Computed values

rev-vdW-DF2 predicts that C5H5 adsorbed on Rh(100) (surface cell area 1.16 nm²) (remark: not checked against measurements; a forced packing, past saturation) has an average formation energy per adsorbate at a coverage of 4.3 nm⁻², relative to gas-phase CH₄ and H₂ of 4.47 eV.
HISS gives N_O in A-type La₂O₃ (spin-polarized, total moment 0 μB at charge state +1 and 1 μB at charge state 0, not the lowest-energy structure but a metastable one at charge state 0) (remark: one charge is never the lowest (negative U); such barriers missed their lab check, and real ones can be far lower) a height of the crossing point above the initial-state minimum in the configuration coordinate diagram, electron capture at q = +1 of 0.01 eV and a Marcus barrier height for electron trapping at the defect with charge +1 of 0.01 eV.
LDA predicts that the tetragonal polymorph of ZrO₂ (P42/nmc) with 3.12% of its cation sites taken by Al and 3.12% by V (zero stress, one Zr₃₀AlVO₆₄ special quasirandom structure (SQS)) (remark: not checked against measurements) has an average high-frequency dielectric constant ε_∞ of 5.60.
r²SCAN+rVV10 with HSE06 band edges predicts that Au_Al in ordered In₀.₇₅Al₀.₂₅As [P4̄3m] (ordered phase of the alloy) (remark: a lower state may be missing) has a 0–0 transition energy for hole capture starting from charge state -1 of 0.52 eV.
harmonic transition-state theory on RPBE//rev-vdW-DF2 predicts that the reaction WO(CH3)Cl3* + H* → WOCl3* + CH4* on W(110) (remark: the barrier may be far too high, as the path may not begin at the reactant's lowest pose) has a common logarithm of the rate constant of the forward reaction in s⁻¹ per site, at 200 °C and unit coverages of -0.5, a common logarithm of the rate constant of the forward reaction in s⁻¹ per site, at 300 °C and unit coverages of 2.0, a common logarithm of the rate constant of the forward reaction in s⁻¹ per site, at 400 °C and unit coverages of 3.7 and a log10 of the reverse rate constant in s⁻¹ at 300 °C, per site at unit coverages of -8.7.
r²SCAN+rVV10 predicts that a top Hf atom (originally bonded to 6 F; already out on the surface, 6.3 Å from its lattice site) carrying 4 hfac (the surface has 4 F fewer) on fluorinated m-HfO₂(1̄11), F areal density 18.3 × 10¹⁴ cm⁻² (rebuilt surface, 1.31 nm² simulation cell) (remark: crowded by its periodic images; the surface has many rebuilt forms, and lower ones may exist; the surface is metastable, as it has a lower form) has a Bader charge q of the hafnium atom of 2.85 e, a summed ligand Bader charge of -2.78 e, an outward movement of the Hf atom of 1.01 angstrom, a minimum Hf-surface bond length of 2.10 angstrom and a number of remaining Hf–surface bonds of 1.
harmonic transition-state theory on r²SCAN+rVV10//rev-vdW-DF2 gives the bimolecular surface step IrF₅(ad) + Al(CH₃CH(CH₂)CH₃)3F(ad) → Ir(CH₃CH(CH₂)CH₃)F₅(ad) + Al(CH₃CH(CH₂)CH₃)2F(ad) on the Al/Ir-terminated (110) facet of IrAl (remark: the same calculation in rev-vdW-DF2 missed its lab check on barriers; a bond is so stretched that an adsorbate may be little more than its pieces; the barrier may be far too high, as the path may not begin at the reactant's lowest pose; the path may not begin at the reactant's pose; only an estimate, as no saddle converged) a common logarithm of the rate constant of the forward reaction in s⁻¹ per site, at 200 °C and unit coverages of 4.0, a common logarithm of the rate constant of the forward reaction in s⁻¹ per site, at 300 °C and unit coverages of 5.5, a common logarithm of the rate constant of the forward reaction in s⁻¹ per site, at 400 °C and unit coverages of 6.5 and a log10 of the reverse rate constant in s⁻¹ at 300 °C, per site at unit coverages of -4.0.
HSE06 predicts that a Ge dangling-bond centre with two Ge and one Si neighbours near the interface of SiO₂ and relaxed Si₀.₂₅Ge₀.₇₅(001) (0.5 Å into the Si0.25Ge0.75 from interface 2, total charge 0, reaction: Ge• + HCl → Ge-Cl + H) (remark: one path at one site in one model; the released atom ends up bonded, not free; an end point may not be fully relaxed; the path dips below its start; the reactants have a lower arrangement; not checked against measurements) has a reaction energy of -0.86 eV.